{"formula": "unsupported (011) nanosheet comprising 8 cationic layers of m-ZrO₂ (P21/c)", "case": "with 1 HCl taken up on each face per 38 Å² cell", "xc": "r²SCAN+rVV10", "remark": "not checked against measurements; sensitive to the arrangement of H", "magnitude of the difference between its faces' vacuum levels [eV]": 0.00, "change in ionisation energy from the bare film (from the bulk band edge, mean of both faces) [eV]": 1.71}
{"formula": "unsupported (001) nanosheet comprising 6 cationic layers of m-Hf₀.₅Zr₀.₅O₂ (P21/c)", "case": "Hf and Zr in alternate planes, with 1 HF taken up on each face per 27 Å² cell", "xc": "r²SCAN on r²SCAN+rVV10 geometries", "remark": "not checked against measurements; sensitive to the arrangement of H", "magnitude of the difference between its faces' vacuum levels [eV]": 0.11}
{"formula": "unsupported (001) nanosheet comprising 6 cationic layers of m-HfO₂ (P21/c)", "case": "with 2 HCl taken up on each face per 26 Å² cell", "xc": "HSE06 on r²SCAN+rVV10 geometries", "remark": "not checked against measurements; sensitive to the arrangement of H", "magnitude of the difference between its faces' vacuum levels [eV]": 0.00, "change in ionisation energy from the bare film (from the bulk band edge, mean of both faces) [eV]": 1.20}